Calculated properties

According to rev-vdW-DF2//r2SCAN+rVV10, HNMe2 adsorbed on fluorinated bixbyite In2O3(111), with 10.1 F per nm² (coverage 0.56 per nm², intact) (remark: not checked against measurements; one of several forms of this termination) has an adsorption energy (negative if bound) of -1.62 eV. According to r2SCAN+rVV10//rev-vdW-DF2, adsorbed AlH2(acac) on the mixed Al/Ru-terminated RuAl(110) surface (acac: acetylacetonate) (remark: the same calculation in rev-vdW-DF2 missed its lab check; the slab's lower magnetic state isn't used) has an adsorption energy (negative if bound) of -4.24 eV and a formation energy (against Al(s), CH4(g), H2O(g) and H2(g)) of 0.68 eV. At the r2SCAN+rVV10 level, ZnEt2 adsorbed on fluorinated α-Al2O3(1-102), with 8.2 terminal F and 8.2 bridging F per nm² (molecular adsorbate, areal density 0.82 nm⁻²) (remark: not checked against measurements; the surface is metastable, as it has a lower form; at best metastable, as a reacted form is lower in r2SCAN+rVV10) shows an adsorption energy (negative if bound) of -0.52 eV. According to ωB97M-V//r2SCAN+rVV10, Ta(NMe2)5 adsorbed on hydroxylated monoclinic HfO2(001), with 7.6 bridging OH per nm² (molecular adsorbate, areal density 0.95 nm⁻²) (remark: not checked against measurements) has an adsorption energy (negative if bound) of -1.34 eV.